Simulation summary

According to r2SCAN, orthorhombic cesium rubidium palladium selenide CsRbPdSe2 (010) (space group #44) (slab thickness = 11.4 Å) has a surface energy σ of 0.45 J/m2.

At the vdW-DF-cx level, neutral Al_Mn in rhombohedral manganese chromium aluminum sulfide Mn2Cr3AlS8 (space group #166) (simulation box of 28 atoms) shows a total spin moment ms of the cell of 3.926 Bohr magnetons and a max. atomic spin moment ms of 4.186 Bohr magnetons.

According to MACE-MPA-0 (machine-learned potential), rhombohedral barium silver silicide Ba2AgSi (space group #160) (remark: without LO-TO splitting) has a highest phonon wavenumber at q = 0 (without LO–TO splitting) of 182 cm^-1.

According to PBEsol+SOC, neutral H_i in tetragonal francium magnesium hydride Fr2MgH4 (space group #139) (simulation box of 35 atoms) has a total spin moment ms of the cell of 0.975 Bohr magnetons and a largest single-atom μ_orb (magnitude) of 0.007 Bohr magnetons.